Computed values

## BaMgZr2O6 in I-42m
DFT-LDA results
remark: doubtful: it includes the strain energy of another functional's geometry
enthalpy of mixing ΔH_mix from the I4/mcm end members BaZrO3 and MgZrO3: -16.36 meV per atom